DFT results

Q: What does DFT-LDA give for trigonal Nb₃TeS₅ (space group P31m) (remark: doubtful: it includes the strain energy of another functional's geometry)?
A: The ΔHf is -1.07 eV atom⁻¹.

Q: What does DFT (PBEsol) give for tetragonal AuNiAg₂ (space group P4/mmm) (at 3 GPa)?
A: The cell volume per atom is 14.8 Å3/atom.